According to r2SCAN, the Ar interstitial (Ar_i) in hexagonal tantalum nitride (space group P-62m, hexagonal) (Ar at its preferred site, with 4 Ta and 6 N in its coordination shell) has a shortest argon-tantalum distance of 2.22 Å, a shortest argon-nitrogen distance of 2.39 Å and a d(Ar–nearest ideal Ta site) of 1.89 Å.